formula & space group & functional & result \\
\hline
Ir$_3$Zn & I4/mmm & DFT-r2SCAN & Ir 5d partial density of states at the Fermi level per eV per Ir atom 0.58; Zn 3d partial density of states at the Fermi level per eV per Zn atom 0.020 \\
r-TiAl$_2$ & - & DFT-r2SCAN & Ti 3d partial density of states at the Fermi level per eV per Ti atom 0.70; Al 3p partial density of states at the Fermi level per eV per Al atom 0.096 \\
Ta$_5$Co & Cmmm & DFT-r2SCAN & Ta 5d partial density of states at the Fermi level per eV per Ta atom 0.85; Co 3d partial density of states at the Fermi level per eV per Co atom 0.38 \\
YZrFe$_8$B$_2$ & P6/mmm & DFT-r2SCAN & Y 4d partial density of states at the Fermi level per eV per Y atom 0.26; Zr 4d partial density of states at the Fermi level per eV per Zr atom 0.75; Fe 3d partial density of states at the Fermi level per eV per Fe atom 0.49; B 2p partial density of states at the Fermi level per eV per B atom 0.22 \\
Zr$_2$Ru & P4/mmm & DFT-r2SCAN & Zr 4d partial density of states at the Fermi level per eV per Zr atom 0.57; Ru 4d partial density of states at the Fermi level per eV per Ru atom 0.27 \\
Zr$_{11}$Ni$_4$Au$_9$ & Cmmm & DFT-r2SCAN & Zr 4d partial density of states at the Fermi level per eV per Zr atom 0.68; Ni 3d partial density of states at the Fermi level per eV per Ni atom 0.23; Au 5d partial density of states at the Fermi level per eV per Au atom 0.083 \\
PuAgCd & P$\bar{6}$m2 & DFT-r2SCAN & Pu 6d partial density of states at the Fermi level per eV per Pu atom 0.86; Pu 5f partial density of states at the Fermi level per eV per Pu atom 1.84; Ag 4d partial density of states at the Fermi level per eV per Ag atom 0.055; Cd 4d partial density of states at the Fermi level per eV per Cd atom 0.012 \\
Pd$_4$AuHgAs & P4/mmm & DFT-r2SCAN & Pd 4d partial density of states at the Fermi level per eV per Pd atom 0.15; Au 5d partial density of states at the Fermi level per eV per Au atom 0.039; Hg 5d partial density of states at the Fermi level per eV per Hg atom 0.013; As 4s partial density of states at the Fermi level per eV per As atom 0.041; As 4p partial density of states at the Fermi level per eV per As atom 0.32 \\
YRhZn$_2$ & Cmcm & DFT-r2SCAN & Y 4d partial density of states at the Fermi level per eV per Y atom 0.80; Rh 4d partial density of states at the Fermi level per eV per Rh atom 0.46; Zn 3d partial density of states at the Fermi level per eV per Zn atom 0.012 \\
La$_5$Sc$_4$Pt$_4$ & I4/m & DFT-r2SCAN & La 5d partial density of states at the Fermi level per eV per La atom 1.21; La 4f partial density of states at the Fermi level per eV per La atom 0.12; Sc 3d partial density of states at the Fermi level per eV per Sc atom 1.00; Pt 5d partial density of states at the Fermi level per eV per Pt atom 0.13 \\
Sc$_3$Pd$_2$PtIn$_3$ & P$\bar{6}$2m & DFT-r2SCAN & Sc 3d partial density of states at the Fermi level per eV per Sc atom 1.19; Pd 4d partial density of states at the Fermi level per eV per Pd atom 0.17; Pt 5d partial density of states at the Fermi level per eV per Pt atom 0.32; In 5s partial density of states at the Fermi level per eV per In atom 0.023; In 5p partial density of states at the Fermi level per eV per In atom 0.83 \\
ZrCoPt$_2$ & P4/mmm & DFT-r2SCAN & Zr 4d partial density of states at the Fermi level per eV per Zr atom 0.18; Co 3d partial density of states at the Fermi level per eV per Co atom 0.46; Pt 5d partial density of states at the Fermi level per eV per Pt atom 0.12 \\